Cl-terminated Si(001)-2×1 (except at the reaction site), reaction SbH3(g) → SbH2* + H* (dissociative adsorption) at the two atoms of one dimer (bare Si and bare Si), in-plane supercell area of 2.36 nm² / RPBE//r2SCAN+rVV10 (remark: r2SCAN+rVV10 missed its lab check on barriers) / activation barrier (from the adsorbed state): 0.42 eV / transition-state energy (relative to the separated reactants): -0.01 eV / reverse barrier: 1.99 eV
dimerized (100) face of Si₀.₅Ge₀.₅ (2×1 reconstruction, every dimer atom singly H-terminated), reaction SiH4 → SiH3* + H* (opening one of the surface's Si-Ge bonds), A = 1.22 nm² per cell / r2SCAN+rVV10 (remark: this method missed its lab check on barriers; one random arrangement of the alloy) / activation barrier (from the adsorbed state): 2.10 eV / transition-state energy (relative to the separated reactants): 1.90 eV
β-Si3N4(0001) with 6.0 NH2 and 6.0 NH per nm², etch step (*N)2(*NH)Si(NH2) + HF(g) → (*N)(*NH)SiF(NH2) + *NH (HF breaking the Si-N back bond (to *N)), 1.50 nm² cell / HSE06-D3(BJ)//r2SCAN+rVV10 (remark: r2SCAN+rVV10 missed its lab check on barriers; a higher saddle may lie on the way) / activation barrier (from the adsorbed state): 2.03 eV / transition-state energy (relative to the separated reactants): 1.31 eV
hydroxylated α-cristobalite SiO₂(101) (4.9 OH/nm², single silanols), etch step (*O)3SiF + SF4(g) → (*O)2SiF2 + *OSF3 (SF4 breaking the Si-O back bond), simulation cell of 1.63 nm² / rev-vdW-DF2//r2SCAN+rVV10 (remark: r2SCAN+rVV10 missed its lab check on barriers) / activation barrier (from the adsorbed state): 1.33 eV / transition-state energy (relative to the separated reactants): 0.81 eV / reverse barrier: 0.16 eV
a-HfO₂ with a surface OH coverage of 6.7 per nm², reaction OH* + ethanedithiol → C2H5S2* + H2O (ethanedithiol = 1,2-ethanedithiol), A = 1.19 nm² per cell / r2SCAN+rVV10 (remark: this method missed its lab check on barriers; a lower path may exist; one patch of a glass that a learned potential made) / activation barrier (from the adsorbed state): 0.51 eV / transition-state energy (relative to the separated reactants): -0.69 eV
Ge(001)-(2×1):H surface, apart from the reacting sites, reaction SiH2Cl2(g) → SiH2Cl* + Cl* (dissociative adsorption; SiH2Cl goes to the Ge atom and Cl to the Sn atom) at the two atoms of one dimer (bare Ge and bare Sn), A = 2.56 nm² per surface cell / r2SCAN+rVV10 (remark: this method missed its lab check on barriers; a barrierless path may exist) / activation barrier (from the adsorbed state): 0.55 eV / transition-state energy (relative to the separated reactants): 0.11 eV / reverse barrier: 1.55 eV / overall barrier (largest rise from any state to a later one): 0.55 eV
RuAl (110) surface, no adsorbates, etch step CHF3(g) → CHF2 (on 2 Ru) + F (on 1 Al and 1 Ru) (CHF3 breaking its C-F bond), surface area of 1.00 nm² per cell / RPBE//r2SCAN+rVV10 (remark: not checked against measurements; a lower path may exist; its electronic state is in doubt; r2SCAN+rVV10's magnetism here may be an artefact) / activation barrier (from the adsorbed state): 1.45 eV / transition-state energy (relative to the separated reactants): 1.56 eV / reverse barrier: 1.71 eV / overall barrier (largest rise from any state to a later one): 1.56 eV
pristine α-Al₂O₃(0001), etch step *AlCl + HCl(g) → *AlCl-Cl + H (on 1 O) (HCl splitting its H-Cl bond; once the site has reacted with 1 HCl), surface area of 1.37 nm² per cell / HSE06-D3(BJ)//r2SCAN+rVV10 (remark: not checked against measurements; a barrierless path may exist) / activation barrier (from the adsorbed state): 0.80 eV / transition-state energy (relative to the separated reactants): -0.12 eV / reverse barrier: 0.29 eV
bare (100) face of TiN, reaction [C6H5S]* + Ru(tmm)(CO)3 → [C6H5S]Ru(tmm)(CO)2* + CO (Ru(tmm)(CO)3 = tricarbonyl(trimethylenemethane)ruthenium) at a full inhibitor layer of benzenethiol (bound by PhSH → C6H5S* + ½ H2; 2.8 per nm²), less one molecule per cell,, A = 1.78 nm² per cell / r2SCAN+rVV10 (remark: not checked against measurements; an unconfirmed saddle; its electronic state is in doubt) / activation barrier (from the adsorbed state): 1.68 eV
H-covered Ge(001)-2×1, strained by −1.5% in its plane, reaction H* + H* → H2(g) (recombinative desorption; both atoms leave one Ge atom) with both atoms from the first of two neighbouring top atoms that aren't dimerised (GeH-H and GeH-H), A = 2.48 nm² per surface cell / HSE06-D3(BJ)//r2SCAN+rVV10 (remark: r2SCAN+rVV10 missed its lab check on barriers) / activation barrier: 1.73 eV / reverse barrier (from the adsorbed products): 0.73 eV
Si(001)-2×1 with H background coverage around the reaction site and one C surface atom at the nearest like site not bonded to that site, reaction Si2H6(g) → SiH3* + SiH3* (dissociative adsorption) at the two atoms of one dimer (bare Si and bare Si), A = 2.36 nm² per surface cell / HSE06-D3(BJ)//r2SCAN+rVV10 (remark: r2SCAN+rVV10 missed its lab check on barriers) / activation barrier (from the adsorbed state): 0.37 eV / transition-state energy (relative to the separated reactants): -0.23 eV / reverse barrier: 2.59 eV / overall barrier (largest rise from any state to a later one): 0.37 eV
F-terminated wurtzite ZnO(101̄0) with 11.9 F/nm², ligand transfer F* + SiCl4 → Cl* + SiFCl3, which hands Cl to a top Zn atom (originally bonded to 4 F and 1 O; already with 1 Cl in place of as many F), surface area of 1.34 nm² per cell / RPBE//r2SCAN+rVV10 (remark: r2SCAN+rVV10 missed its lab check on barriers; the surface is metastable, as it has a lower form) / activation barrier (from the adsorbed state): 0.79 eV / transition-state energy (relative to the separated reactants): 1.26 eV / reverse barrier (from the adsorbed products): 1.61 eV / overall barrier (largest rise from any state to a later one, desorption included): 1.26 eV
NiAl(110) at a terrace Br density of 1.1 per nm², etch step *NiBr + *Br → NiBr2(g) (the Ni is an adatom, and takes Br from the terrace), surface area of 0.92 nm² per cell / RPBE//r2SCAN+rVV10 (remark: not checked against measurements) / activation barrier: 0.07 eV / reverse barrier (from the adsorbed products): 0.16 eV
amorphous SiOCN containing 11 atomic percent hydrogen (modeled as Si₄₀O₄₀N₁₈C₁₀H₁₄), reaction Si-O + NH3 → Si-NH2 + H-O of one molecule with one Si-O bond, at one 1.68 Å bond picked for a low transition state, with the attacked Si bonded to 2 O, 1 N and 1 C, and the leaving O to 2 Si at an angle of 153° to the bond / PBE0-D3(BJ) on r2SCAN+rVV10 geometries (remark: barely checked against measurements; the glass is a bond-switching model; other bonds change too; probably about 0.2 eV too low, to judge by coupled cluster on molecules; the highest of 2 saddles; includes the molecule's move from another atom, where it may react more easily) / activation barrier (from the molecule's lowest state beside the bond): 0.87 eV